| formula | symmetry | system | method | remark | result |
|---|---|---|---|---|---|
| InGaZnO4 in the amorphous state | - | Zn atom (neighbours O at 1.98, 1.98, 2.02 and 2.05 Å; nearest metal Ga at 2.98 Å; 2.67 Å from the defect) at an O vacancy (charge +2; the missing O was bonded to 1 In, 1 Ga and 1 Zn; nearest metals Ga at 2.3 Å, In at 2.5 Å, Zn at 2.7 Å, Ga at 2.7 Å and Ga at 3.2 Å) | LAK ΔSCF on r2SCAN geometries | not checked against measurements; a learned potential made the glass; without the cell's charged background, about 0.2 eV higher per unit of positive charge | E_B(Zn 2p) − ⟨E_B(Zn 2p, defect-free film)⟩ 0.62 eV |
| amorphous In-Ga-Zn oxide (In:Ga:Zn = 5:1:3) | - | Zn atom (neighbours O at 1.92, 1.99, 2.07 and 2.21 Å; H at 1.68 Å; nearest metal Zn at 2.77 Å; 1.68 Å from the defect) at interstitial H (charge -1; as H on metal; nearest metals Zn at 1.7 Å, In at 1.7 Å, Zn at 2.5 Å, In at 3.1 Å and In at 3.3 Å) | LAK ΔSCF on r2SCAN geometries | not checked against measurements; a learned potential made the glass; usually not the lowest form at this charge; without the cell's charged background, about 0.2 eV higher per unit of positive charge | E_B(Zn 2p) − ⟨E_B(Zn 2p, defect-free film)⟩ -0.33 eV |
| diamond cubic silicon | Fd-3m, cubic | hydrogen interstitial defect complexed with a substitutional zinc atom (H(i)–Zn(Si)), charge -1, atom: Zn with 1 H at 1.72 Å and 3 Si at 2.31 to 2.34 Å, part of the defect | HSE06 ΔSCF on r2SCAN geometries | such values missed their lab check, which had only other elements; one k-point can split like atoms by about 0.3 eV | Zn 2p XPS chemical shift vs. Zn on the Si site (q = -2) 0.79 eV |
| amorphous In-Ga-Zn-O (In:Ga:Zn = 1:1:2) | - | Zn atom (neighbours O at 1.89, 1.90 and 2.06 Å; H at 1.71 Å; nearest metal Zn at 3.08 Å; 1.71 Å from the defect) at an O vacancy holding one H (charge +1; as H on metal; the missing O was bonded to 2 In and 2 Zn; nearest metals Zn at 1.8 Å, In at 2.1 Å, In at 2.3 Å, Zn at 2.5 Å and In at 3.1 Å) | r2SCAN ΔSCF | not checked against measurements; a learned potential made the glass; without the cell's charged background, about 0.2 eV higher per unit of positive charge | E_B(Zn 2p) − ⟨E_B(Zn 2p, defect-free film)⟩ 0.29 eV |